Task: estimate the r²SCAN, against HSE06's band edges result for a Ta atom occupying an In lattice site (Ta_In) in orthorhombic Ca3In2O6 (space group No. 26).
Answer: deepest defect transition level, from the nearer of the VBM and CBM 0.47 eV

Q: What does a hydrogen-like model (on r²SCAN+rVV10's band mass) give for a Ga atom occupying a Sn lattice site (Ga_Sn) in monoclinic CdSnSbP (space group No. 9) (remark: a hydrogen-like estimate)?
A: The deepest defect transition level, from the nearer of the VBM and CBM is 0.02 eV and the gallium acceptor depth relative to the valence band edge is 0.02 eV.

Task: estimate the r²SCAN, against HSE06's band edges result for interstitial Mg in orthorhombic CaZrO3 (space group Pnma).
Answer: deepest defect transition level, from the nearer of the VBM and CBM 0.42 eV

Q: What does r²SCAN+rVV10, against HSE06's band edges give for a Pd atom occupying an Ag lattice site (Pd_Ag) in monoclinic CsAgPSe3 (space group No. 14)?
A: The deepest defect transition level, from the nearer of the VBM and CBM is 0.94 eV, the donor transition level below the conduction band minimum is 1.79 eV and the dopant acceptor level above the VBM is 1.47 eV.

Task: estimate the r²SCAN+rVV10, against HSE06's band edges result for an interstitial H atom (H_i) in cubic In3AlAs4 (space group No. 215).
Answer: deepest defect transition level, from the nearer of the VBM and CBM 0.23 eV, donor transition level below the conduction band minimum 0.23 eV, E_A − E_V 0.81 eV and formation energy of interstitial H⁺ with the Fermi level at the valence band maximum 1.17 eV

Task: estimate the r²SCAN+rVV10, against HSE06's band edges result for a B atom occupying a C lattice site (B_C) in monoclinic tetradecafluoropentacene (space group No. 12).
Answer: deepest defect transition level, from the nearer of the VBM and CBM 1.14 eV and dopant acceptor level above the VBM 1.78 eV

Q: What does a hydrogen-like model (on r²SCAN+rVV10's band mass) give for a Mg atom occupying a Lu lattice site (Mg_Lu) in rhombohedral TlLuTe2 (space group No. 166) (remark: a hydrogen-like estimate)?
A: The deepest defect transition level, from the nearer of the VBM and CBM is 0.01 eV and the E_A − E_V is 0.01 eV.

Q: What does a hydrogen-like model (on r²SCAN+rVV10's band mass) give for interstitial H in MgHg4S5 (space group I-4m2) (remark: a hydrogen-like estimate)?
A: The deepest defect transition level, from the nearer of the VBM and CBM is 0.01 eV and the donor transition level below the conduction band minimum is 0.01 eV.

Q: What does r²SCAN, against HSE06's band edges give for an interstitial Al atom (Al_i) in tetragonal BeZnGe2As4 (space group No. 121)?
A: The deepest defect transition level, from the nearer of the VBM and CBM is 0.14 eV.

Q: What does r²SCAN+rVV10, against HSE06's band edges give for Ga on Ge's site in Ge4Se9 (space group Pca21)?
A: The deepest defect transition level, from the nearer of the VBM and CBM is 0.72 eV, the donor transition level below the conduction band minimum is 2.13 eV, the E_A − E_V is 0.72 eV, the classical carrier capture barrier ΔE_b is 0.52 eV and the E_peak of the acceptor emission is 1.04 eV.

Q: What does r²SCAN, against HSE06's band edges give for interstitial Cu in BaTi4O9 (space group Pmmn)?
A: The deepest defect transition level, from the nearer of the VBM and CBM is 1.74 eV.

Q: What does r²SCAN, against HSE06's band edges give for an Au atom occupying a Fe lattice site (Au_Fe) in frohbergite (iron ditelluride)?
A: The deepest defect transition level, from the nearer of the VBM and CBM is 0.46 eV.

Task: estimate the r²SCAN+rVV10, against HSE06's band edges result for an interstitial H atom (H_i) in tetragonal Al2BiP (space group No. 122).
Answer: deepest defect transition level, from the nearer of the VBM and CBM 0.51 eV, donor transition level below the conduction band minimum 0.94 eV, E_A − E_V 0.51 eV and formation energy of interstitial H⁺ with the Fermi level at the valence band maximum 1.03 eV

Task: estimate the a hydrogen-like model (on r²SCAN+rVV10's band mass) result for a Pb atom occupying a Bi lattice site (Pb_Bi) in rhombohedral Bi2MgTe4 (space group No. 166) (remark: a hydrogen-like estimate).
Answer: deepest defect transition level, from the nearer of the VBM and CBM 0.00 eV and dopant acceptor level above the VBM 0.00 eV

Task: estimate the r²SCAN, against HSE06's band edges result for an interstitial Be atom (Be_i) in monoclinic SnGe2O6 (space group No. 15).
Answer: deepest defect transition level, from the nearer of the VBM and CBM 0.92 eV

Q: What does r²SCAN+rVV10, against HSE06's band edges give for a Be atom occupying a B lattice site (Be_B) in hexagonal boron nitride?
A: The deepest defect transition level, from the nearer of the VBM and CBM is 1.25 eV, the E_A − E_V is 1.25 eV, the classical carrier capture barrier ΔE_b is 12.43 eV and the E_peak of the acceptor emission is 3.96 eV.